Calculated properties

CoSnH3 in Cmcm, at 4 GPa | r2SCAN+rVV10 | density of states within about 0.2 eV of the Fermi energy: 0.319 states/eV per atom
SnZrSe4, sheet | DFT (LDA) | density of states within about 0.2 eV of the Fermi energy: 0.204 states/eV per atom
cubic perovskite MoPbO3, at 2 GPa | r2SCAN+rVV10 | density of states within about 0.2 eV of the Fermi energy: 0.394 states/eV per atom
Bi2RuFeO6 in C2/m, at 3 GPa | AM05 | density of states within about 0.2 eV of the Fermi energy: 0.623 states/eV per atom | spin polarization near the Fermi level: -29.45 % | max. atomic spin moment m_s: 2.984 μ_B
Nb2Mo3 in C2/m | DFT (LDA) | density of states within about 0.2 eV of the Fermi energy: 0.554 states/eV per atom
MoPtS4 in P-6m2, No. 187 | rev-vdW-DF2 | density of states within about 0.2 eV of the Fermi energy: 0.502 states/eV per atom
FeZrPb2O6 in Fm-3m, No. 225 | DFT-r2SCAN | density of states within about 0.2 eV of the Fermi energy: 0.386 states/eV per atom | spin polarization near the Fermi level: -99.99 % | max. atomic spin moment m_s: 1.704 μ_B
Co2Fe2N in P4/mmm, No. 123, -3.6% biaxial strain in the (001) plane | WC | density of states within about 0.2 eV of the Fermi energy: 1.026 states/eV per atom | spin polarization near the Fermi level: -32.74 % | max. atomic spin moment m_s: 1.968 μ_B
SnSiC2 in Pmm2 | DFT-PBEsol | density of states within about 0.2 eV of the Fermi energy: 0.344 states/eV per atom
MgFeO2 in P4/mmm | DFT-r2SCAN | density of states within about 0.2 eV of the Fermi energy: 0.281 states/eV per atom | average v_F: 4.627 10⁵ m/s | spin polarization near the Fermi level: -60.11 % | max. atomic spin moment m_s: 3.163 μ_B
WMoN2 in P-3m1, No. 164 | DFT-PBE | density of states within about 0.2 eV of the Fermi energy: 0.450 states/eV per atom | average v_F: 7.200 10⁵ m/s
Mo2WZrN4 in P2/m, No. 10, -1.5% uniaxial strain along [010] | DFT-PBEsol | density of states within about 0.2 eV of the Fermi energy: 0.439 states/eV per atom | strain energy per atom: 3.236 meV atom⁻¹ | tension-positive uniaxial stress: -6.699 GPa
InCuO2 in P4mm, No. 99, at 12 GPa | DFT-PBEsol | density of states within about 0.2 eV of the Fermi energy: 0.259 states/eV per atom | average v_F: 6.162 10⁵ m/s
MoZrN2 in R-3m, No. 166 | DFT-r2SCAN | density of states within about 0.2 eV of the Fermi energy: 0.514 states/eV per atom | average v_F: 4.826 10⁵ m/s
Si5C3Ge2 in Imm2, No. 44, +1% biaxial strain in the (001) plane | SCAN | density of states within about 0.2 eV of the Fermi energy: 0.101 states/eV per atom
SnTiS in P3m1, No. 156 | DFT-PBEsol | density of states within about 0.2 eV of the Fermi energy: 0.554 states/eV per atom | average v_F: 3.956 10⁵ m/s
AlCoNb2S2 in Pm, No. 6 | DFT (LDA) | density of states within about 0.2 eV of the Fermi energy: 0.390 states/eV per atom
WTaS4 in P-6m2, No. 187, on the lattice of TaWSe4 | optB88-vdW | density of states within about 0.2 eV of the Fermi energy: 0.429 states/eV per atom
GaInNSb in P3m1, No. 156, +0.5% biaxial strain in the (0001) plane | DFT-PBEsol | density of states within about 0.2 eV of the Fermi energy: 0.210 states/eV per atom | strain energy per atom: 0.356 meV atom⁻¹ | avg. in-plane stress (+ = tension): 0.631 GPa
Sn3CuO4 in P4mm, No. 99, +3% biaxial strain in the (001) plane | vdW-DF-cx | density of states within about 0.2 eV of the Fermi energy: 0.274 states/eV per atom | strain energy per atom: 16.57 meV atom⁻¹ | avg. in-plane stress (+ = tension): 5.122 GPa
IrTiO4 in Cmmm, No. 65, +1.5% uniaxial strain along [001] | DFT-PBEsol | density of states within about 0.2 eV of the Fermi energy: 0.376 states/eV per atom | strain energy per atom: 2.961 meV atom⁻¹
Sn2Tl2H5Br in P4/mmm, No. 123, at 1 GPa | DFT-PBE (remark: doubtful) | density of states within about 0.2 eV of the Fermi energy: 0.075 states/eV per atom
NiAuSn8 in C222, -2.25% uniaxial strain along [010], other dimensions held | DFT-PBEsol | density of states within about 0.2 eV of the Fermi energy: 0.371 states/eV per atom | tension-positive uniaxial stress: -2.678 GPa
PtSn4-type Sn4Ir | r2SCAN+SOC | density of states within about 0.2 eV of the Fermi energy: 0.376 states/eV per atom
Ni2AsSb in P-6m2, No. 187 | PBE+D2 | density of states within about 0.2 eV of the Fermi energy: 0.515 states/eV per atom | average v_F: 5.921 10⁵ m/s
Pt3TeSe5 in Cm, -0.8% biaxial strain in the (010) plane | PBE+D3(BJ) | density of states within about 0.2 eV of the Fermi energy: 0.282 states/eV per atom | strain energy per atom: 1.227 meV atom⁻¹ | avg. in-plane stress (+ = tension): -1.184 GPa
Al2Ga in I4/mmm, No. 139 | DFT-PBEsol (remark: doubtful: the k-mesh, or the interpolation on it, may be too coarse) | density of states within about 0.2 eV of the Fermi energy: 0.346 states/eV per atom | average v_F: 13.36 10⁵ m/s
MnAuP in P-62m, No. 189 | WC | density of states within about 0.2 eV of the Fermi energy: 0.753 states/eV per atom | spin polarization near the Fermi level: -32.24 % | max. atomic spin moment m_s: 3.289 μ_B
Ga3Al3K2 in R3m, No. 160 | DFT-r2SCAN | density of states within about 0.2 eV of the Fermi energy: 0.240 states/eV per atom
Ga2Al2N3As in P3m1 | PBEsol+D3 | density of states within about 0.2 eV of the Fermi energy: 0.189 states/eV per atom
AgTe3 in R3m | DFT-PBEsol | density of states within about 0.2 eV of the Fermi energy: 0.572 states/eV per atom | average v_F: 6.493 10⁵ m/s
TiZr3Si4 in Pm, No. 6, -3% uniaxial strain along [010], other dimensions held | optB86b-vdW | density of states within about 0.2 eV of the Fermi energy: 0.297 states/eV per atom